[PBEsol on HSE06 geometries] ferroelectric orthorhombic HfO2, pair made of an yttrium dopant on a hafnium site and a zirconium dopant on a hafnium site, charge +1, spin 1, about C1 symmetry, nucleus: Y with 7 O at 2.14 to 2.42 Å, part of the defect, 4.63 Å from the atom with the most spin (remark: the electron may be partly the host's own; the isotropic part lacks core polarization): A_iso(⁸⁹Y) = -0.42 MHz, ⁸⁹Y uniaxial hyperfine constant (A∥ − a_iso)/2 = -0.64 MHz
[DD-PBE0 on HSE06 geometries] cubic Y2O3 (space group Ia-3), N on O's site next to a vacancy of Y, charge 0, spin 1, on the Y site with 6 O at a mean 2.28 Å, about C1 symmetry, nucleus: Y with 5 O at 2.16 to 2.29 Å and 1 N at 2.70 Å, 2.7 Å from the atom with the most spin (remark: the isotropic part lacks core polarization): A_iso(⁸⁹Y) = -5.57 MHz, ⁸⁹Y uniaxial hyperfine constant (A∥ − a_iso)/2 = -1.16 MHz
[r2SCAN on HSE06 geometries] 2H-AlN, pair made of a scandium dopant on an aluminum site and an yttrium dopant on an aluminum site, charge -1, spin 1/2, about C1 symmetry, nucleus: Y with 5 N at 2.15 to 3.00 Å, part of the defect, 3.05 Å from the atom with the most spin (remark: hardly checked against measurements for such a metal; the isotropic part lacks core polarization): A_iso(⁸⁹Y) = -33.3 MHz, ⁸⁹Y uniaxial hyperfine constant (A∥ − a_iso)/2 = -11.1 MHz